First-principles data

optB88-vdW run on Ba4Sr3Ca2 [C2/m, #12], (010) surface, film thickness 10.0 Å finished: density of states within about 0.2 eV of the Fermi level = 1.440 states/eV per atom